When InZr$_3$F$_{15}$ (indium zirconium fluoride) (R$\bar{3}$c, no. 167) is calculated with r2SCAN, the energy separation between the two highest valence bands is 0.00 eV.
We ran r2SCAN on BiScO$_3$ (bismuth scandium oxide) (C2/m, no. 12) and found that its energy separation between the two highest valence bands is 0.51 eV.
When Sr$_2$BiInO$_6$ (strontium bismuth indium oxide) (Pn$\bar{3}$, no. 201) is calculated with r2SCAN, the energy separation between the two highest valence bands is 0.00 eV.
When Ge$_2$TeI$_2$ (R$\bar{3}$m, no. 166) is calculated with r2SCAN+rVV10, the energy separation between the two highest valence bands is 1.00 eV.
When Rb$_2$SnTe$_5$ (rubidium tin telluride) (I4/mcm, no. 140) is calculated with r2SCAN+rVV10, the energy separation between the two highest valence bands is 0.04 eV.
When PtC$_{10}$N$_2$H$_8$Br$_2$Cl$_2$ (P$\bar{1}$, no. 2) is calculated with r2SCAN+rVV10, the energy separation between the two highest valence bands is 0.18 eV.
We ran r2SCAN+rVV10 on BaTeCl$_6$ (C2/m, no. 12) and found that its energy separation between the two highest valence bands is 1.03 eV.
When Na$_2$CeCdSe$_4$ (sodium cerium cadmium selenide) (P2/m, no. 10) is calculated with r2SCAN+rVV10, the energy separation between the two highest valence bands is 0.15 eV.
We ran r2SCAN+rVV10 on C$_{23}$H$_{22}$BrN$_3$O$_3$ (P1, no. 1) and found that its energy separation between the two highest valence bands is 0.31 eV.
We ran r2SCAN on SrNH (Pnma, no. 62) and found that its energy separation between the two highest valence bands is 0.03 eV.
We ran r2SCAN+rVV10 on Cs3LaY2Se6 (C2/m) and found that its energy separation between the two highest valence bands is 0.00 eV.
When Rb$_2$HoYO$_4$ (rubidium holmium yttrium oxide) (P$\bar{3}$m1, no. 164) is calculated with r2SCAN, the energy separation between the two highest valence bands is 0.00 eV.
When Na$_2$MgO$_2$ (sodium magnesium oxide) (P2$_1$/c, no. 14) is calculated with r2SCAN, the energy separation between the two highest valence bands is 0.00 eV.
When TaNa$_3$Se$_3$S (R3m, no. 160) is calculated with r2SCAN+rVV10, the energy separation between the two highest valence bands is 0.10 eV.
When BaCa2SnBr8 (P2/m) is calculated with r2SCAN+rVV10, the energy separation between the two highest valence bands is 0.95 eV.
We ran r2SCAN on α-BaTiP$_2$O$_8$ and found that its energy separation between the two highest valence bands is 0.06 eV.
We ran r2SCAN+rVV10 on the promethium terbium indium selenide Pm₂TbIn₃Se₆ (C2/m, #12) and found that its energy separation between the two highest valence bands is 1.59 eV.
We ran r2SCAN+rVV10 on Ba$_3$Ga$_2$As$_4$ (barium gallium arsenide) (C2/c, no. 15) and found that its energy separation between the two highest valence bands is 0.20 eV.
When NH4N2SO2F5 (P21/m) is calculated with r2SCAN+rVV10, the energy separation between the two highest valence bands is 0.00 eV.
When NdPaN2Se (I4mm) is calculated with r2SCAN, the energy separation between the two highest valence bands is 1.07 eV.
We ran r2SCAN on Sr$_2$InReN$_4$ (strontium indium rhenium nitride) (P$\bar{1}$, no. 2) and found that its energy separation between the two highest valence bands is 0.19 eV.
We ran r2SCAN+rVV10 on Rb2Tl2PbBr6 (C2/m) and found that its energy separation between the two highest valence bands is 0.28 eV.
We ran r2SCAN+rVV10 on ThCs$_2$IBr$_5$ (I4mm, no. 107) and found that its energy separation between the two highest valence bands is 0.00 eV.
When ScAgP$_2$Se$_6$ (P$\bar{3}$1c, no. 163) is calculated with r2SCAN+rVV10, the energy separation between the two highest valence bands is 0.00 eV.
We ran r2SCAN+rVV10 on Cs3TeSe (P-6) and found that its energy separation between the two highest valence bands is 0.01 eV.
We ran r2SCAN+rVV10 on ordered Mg$_{0.5}$Zn$_{0.5}$Se (Pmn2$_1$, no. 31) and found that its energy separation between the two highest valence bands is 0.01 eV.
We ran r2SCAN on Tl$_2$CrO$_4$ (thallium chromium oxide) (Pnma, no. 62) and found that its energy separation between the two highest valence bands is 0.00 eV.
We ran r2SCAN+rVV10 on CdCsAsSe$_3$ (P2$_1$/c, no. 14) and found that its energy separation between the two highest valence bands is 0.00 eV.
We ran r2SCAN+rVV10 on CaBi$_2$Se$_4$ (calcium bismuth selenide) (Cmcm, no. 63) and found that its energy separation between the two highest valence bands is 0.04 eV.
When C$_{12}$H$_9$Br$_2$O$_4$P (Pc, no. 7) is calculated with r2SCAN+rVV10, the energy separation between the two highest valence bands is 0.00 eV.
We ran r2SCAN+rVV10 on PaCsH$_2$Cl$_8$ (P$\bar{1}$, no. 2) and found that its energy separation between the two highest valence bands is 0.00 eV.
When ZnAg$_2$SeBr$_2$ (Cmc2$_1$, no. 36) is calculated with r2SCAN+rVV10, the energy separation between the two highest valence bands is 0.10 eV.